[DFT-PBE] monoclinic aluminum niobate (C2/m, no. 12): volume = 12.1 Å³/atom
[PET-OMat-S (machine-learned potential)] TaWS2Se2, freestanding sheet, uniaxial strain of +0.8% in the sheet plane, transverse to the shortest primitive vector: E(ε) − E(0) = 0.523 meV atom⁻¹, uniaxial stress as force per unit width (positive for tension) = 0.650 N/m
[DFT (r2SCAN)] CoPt2NiAl4 (Amm2, no. 38), +4.5% biaxial strain parallel to (001), zero out-of-plane strain: electronic DOS in a window of about ±0.2 eV centered on the Fermi energy = 0.509 states/eV per atom, E(ε) − E(0) = 64.71 meV atom⁻¹, half-trace of the in-plane stress tensor (compression negative) = 15.53 GPa
[DFT (LDA)] ZrTe2 (zirconium ditelluride) (P-3m1, no. 164), pressure: 3 GPa: K_0 = 54 GPa
[DFT-PBEsol] AgAuAl (R3m, no. 160), constrained to the AgCuAl lattice: electronic DOS in a window of about ±0.2 eV centered on the Fermi energy = 0.252 states/eV per atom, mean Fermi speed = 9.704 10⁵ m/s
[DFT (r2SCAN)] La2NiCdSb4 (P-4m2, no. 115): formation energy from the elements = -0.79 eV atom⁻¹
[DFT (r2SCAN)] Sr2CaSn3O9 (P4/mmm, no. 123), pressure: 4.5 GPa: unit-cell parameter a = 4.019 angstrom, c-axis lattice parameter = 12.05 angstrom, density = 6.103 g cm⁻³, mean nearest-neighbour (NN) spacing = 2.171 angstrom, ⟨d_NN⟩ (Sn site, 6-fold coordination) = 2.009 angstrom
[DFT-PBEsol] Mg2SnGeO6 (R3, no. 146): unit-cell parameter a = 5.132 angstrom, c-axis lattice parameter = 13.87 angstrom, density = 5.289 g cm⁻³, mean nearest-neighbour (NN) spacing = 1.959 angstrom
[DFT-PBE] GeSe (germanium selenide), freestanding sheet, in-plane ε_xx = ε_yy = +0.75%: hole eff. mass (directional harmonic avg.) = 0.230 mₑ, E(ε) − E(0) = 0.457 meV atom⁻¹, average in-plane stress (tensile positive) = 0.378 N/m
[PW91] InGaSeTe (Amm2) (remark: doubtful: it includes the strain energy of another functional's geometry): energy difference ΔE with respect to the Fmmm ordered configuration = -2.248 meV atom⁻¹
[PBE+D3(BJ)] Al4TeSeS2 (P3m1, no. 156): volume = 24.3 Å³/atom
[DFT-PBEsol] CuPt-ordered In0.5Ga0.5Sb (R3m, no. 160): unit-cell parameter a = 4.465 angstrom, c-axis lattice parameter = 21.94 angstrom, density = 5.628 g cm⁻³, mean nearest-neighbour (NN) spacing = 2.693 angstrom, shortest bond length from Sb to its first coordination sphere = 2.646 angstrom, maximum first-shell Sb–neighbour separation r_max = 2.818 angstrom